DFT results

With r2SCAN+rVV10, we obtain for rock salt-structured SrO(110) with a La(111) overlayer an interfacial spacing d of 2.59 Å.

Calculations on PtS2(0001) deposited on hexagonal GaN(10-10) with r2SCAN+rVV10 with HSE06 band edges yield a valence band lineup (film measured from the substrate) of 1.65 eV and a conduction band lineup (film measured from the substrate) of -0.35 eV.

With dielectric-dependent PBE0, we obtain for a Mg0.6Al0.4O1.2/1L-MoS2 gate stack (remark: a learned potential made the glass; this method failed its lab check) a calculated dielectric film band gap (E_g) of 6.399 eV.

With r2SCAN+rVV10 with HSE06 band edges, we obtain for cubic GaN(110) deposited on Zn2SnO4(100) [spinel (110)] a valence band lineup (film measured from the substrate) of 0.37 eV and a conduction band lineup (film measured from the substrate) of 0.56 eV.